Computed values

Hf4AgIn3 in I4/mmm, No. 139, +1% biaxial strain in the (100) plane by optB88-vdW => mean density of states in a window of roughly ±0.2 eV centred on E_F 0.782 states/eV per atom
Ta2W2Co in I4/mmm, No. 139 by r²SCAN (remark: not the ground state) => mean density of states in a window of roughly ±0.2 eV centred on E_F 0.473 states/eV per atom, spin polarisation of the electronic states near the Fermi level 45.38 %, Voigt–Reuss–Hill shear modulus 106.0 GPa, VRH Young's modulus 278.5 GPa, single-crystal elastic constant C11 392.7 GPa, single-crystal elastic constant C12 197.6 GPa